DFT results

* W diffusion along the Σ7 (21-30)[0001] symmetric tilt grain boundary in hcp Ru: RPBE (remark: the same calculation in r2SCAN missed its lab check; may depend on the cell's width) migration barrier of the W interstitial or interstitialcy (along [4-510]) 3.80 eV